Computed values

NaCa3Ni2Co2N4 (Cmm2) by DFT-PBEsol => G 56 GPa, tensile modulus 142 GPa
Al3Sn2F17 (P-1) by DFT-r2SCAN => average discharge voltage to a 1.5 V cutoff vs. Li metal 3.15 V, specific capacity for lithium down to 1.5 V 334 mAh/g, relative volume change upon reaction with lithium down to 1.5 V 11 %